formula  case  functional  remark  energy at the top of the minimum-energy path relative to the unreacted neutral dangling bond and isolated HF [eV]
Si dangling-bond defect of the Si_2O≡Si type near the interface of HfO2 on Si(001)  0.6 Å into the Si from interface 2, the lower (001) face of Si against HfO2, total charge 0, reaction: among the atoms of Si• + HF, a step that breaks Hf-F and O-Hf and forms Si-F  RPBE  one path at one site in one model; a more direct path may be much lower; not checked against measurements  0.45